Ti3HfN2 (P4mm, tetragonal)
functional: hybrid DFT (HSE06)
computed band gap: 0.00 eV

WO3 (Pbcn)
functional: hybrid DFT (HSE06)
computed smallest direct gap: 2.780 eV
hole mass (harmonic mean over directions): 1.776 m_e
experiment: WO3 (P21/c): smallest direct gap = 3.5 eV (direct optical gap, photoelectrochemical)

Tl4Ga3InSe8 (P3m1, trigonal), biaxially strained by +0.5% in the (0001) plane
functional: MACE-MPA-0+D3(BJ) (machine-learned potential)
energy relative to the unstrained cell: 0.326 meV/atom
mean in-plane stress, positive in tension: 0.365 GPa

Al2CuTi (P4/mmm, tetragonal)
functional: PBEsol+DMFT
largest lasting moment of a d shell in the paramagnet: 0.215 μB
largest instantaneous moment of a d shell: 1.637 μB
mass enhancement of the quasiparticles: 1.171

Co2Nb (P63/mmc, hexagonal), under uniaxial strain of -1.5% in the [0001] direction
functional: hybrid DFT (HSE06)
density of states within about 0.4 eV of the Fermi level: 0.459 states/eV per atom
spin polarisation near the Fermi level: 5.39 %
largest spin moment on one atom: 2.194 μB

Rb2VF4 (I4/mmm), spins 120° spiral
functional: DFT-LDA
largest spin moment on one atom: 2.584 μB
energy relative to the parallel start: -61.13 meV per V atom

In4SeS (R-3m, rhombohedral), P = 1 GPa
functional: DFT (r2SCAN)
density of states within about 0.4 eV of the Fermi level: 0.319 states/eV per atom

CoFe7 (I4/mmm, tetragonal)
functional: DFT (r2SCAN)
elastic constant C13: 158.8 GPa
elastic constant C33: 235.1 GPa
elastic constant C44: 105.9 GPa
largest spin moment on one atom: 2.812 μB
Poisson's ratio (Hill average): 0.321
longitudinal speed of sound in a polycrystal: 5.924 km/s